Computed values

strontium calcium bismuth oxide Sr2Ca3Bi2O2 (P-4m2, no. 115) by HSE -> cell volume per atom 26 Å³/atom
Mg2ZrS2O2 (Cm, no. 8) by GGA-PBEsol -> longitudinal sound velocity vl (polycrystalline) 6.276 km s⁻¹, transverse sound velocity vt of the polycrystalline aggregate 3.094 km s⁻¹, Debye temperature ΘD from the average sound velocity 399.0 K
EuFeGe3 (I4mm) by N12 -> cell volume per atom 18 Å³/atom
titanium(II) selenide (TiSe) (P63/mmc, no. 194), +1% strain applied along the [0001] axis by DFT-LDA (remark: without LO-TO splitting) -> top zone-centre optical mode 271 cm^-1
β-tritin tetranitride by r²SCAN -> conduction-band effective mass 0.11 m₀
yttrium oxyselenide (Y2O2Se) (P-3m1, no. 164), -3% strain applied along the [11-20] axis by HSE -> theoretical Eg (direct) 3.261 eV
indium aluminum nitride In2AlN3 (P-3m1, no. 164), biaxially strained by -1.6% in the (0001) plane by CHGNet 0.3.0 (machine-learned potential) -> ΔE vs. the undeformed cell 5.046 meV/atom, mean in-plane stress (negative in compression) -4.515 GPa
PbAg2SiS3Se (P1) by r²SCAN -> heat of formation -0.5 eV/atom
HfMoGe (Pnma) by GGA-PBEsol -> near-Fermi-level density of states (DOS, window half-width ≈ 0.4 eV) 0.461 states/eV per atom
yttrium aluminum nitride Y3AlN (Pm-3m, no. 221) by vdW-DF3-opt2 -> near-Fermi-level density of states (DOS, window half-width ≈ 0.4 eV) 0.388 states/eV per atom, highest phonon frequency at q = 0 for the cell used in the calculation 433.5 cm^-1
Mg-Sc-Au compound Mg3Sc3Au2 (P-62m, no. 189) by r2SCAN+rVV10 -> heat of formation -0.5 eV/atom
indium aluminum nitride InAlN2 (P3m1, no. 156), at a pressure of 2 GPa by HSE -> theoretical band gap 2.1 eV; vs measured: Al0.5In0.5N (alloy, wurtzite, P63mc): optical gap 2.56 eV (film, sputtered on sapphire, degenerate n-type 10^20-10^21 cm-3, Burstein-Moss shifted)
tantalum tungsten carbide Ta2W3C5 (Amm2, no. 38) by GGA-PBEsol -> ρ(300 K) 27 uOhm cm
AsOF (Pna21, no. 33), +1% strain applied along the [001] axis by r2SCAN+D3(BJ) -> maximum first-shell bond length around oxygen 1.802 angstrom, average Poisson strain -0.250 %
Ni2As (P4/nmm) by N12-SX -> theoretical band gap 0.0 eV
HfTiAu2 (P4mm), -2.25% biaxial strain in the (001) plane by HSE -> wavenumber of the lowest-lying optical phonon at the Brillouin zone centre (negative if imaginary) 105.0 cm^-1
InAl2GaBAs5 (Cm, no. 8) by revPBE0 -> theoretical Eg (direct) 2.128 eV
CsInBr2 (R-3m), +0.75% biaxial strain in the (0001) plane by GGA-PBEsol -> cell volume per atom 40 Å³/atom
Pt-Ni-Ga compound PtNi2Ga (I-4m2, no. 119) by r2SCAN+rVV10 -> near-Fermi-level density of states (DOS, window half-width ≈ 0.2 eV) 0.980 states/eV per atom, average band velocity magnitude at EF 2.615 10⁵ m/s, spin polarization near EF -69.02 %, largest on-site spin moment 0.562 μ_B
In2AlGaP3As (Cm) by r²SCAN -> cell volume per atom 24 Å³/atom
B5P2As2Sb (R3m) by GGA-PBEsol -> heat of formation 0.0 eV/atom
Au4BP (P4/mmm, no. 123) by SevenNet-l3i5 (machine-learned potential) -> cell volume per atom 17 Å³/atom
Pb4SSe2Te (Pmm2, no. 25) by mBJ -> hole effective mass (harmonic mean over directions) 0.194 m₀
AlBN2 (P-4m2), at 5 GPa by r²SCAN -> cell volume per atom 8 Å³/atom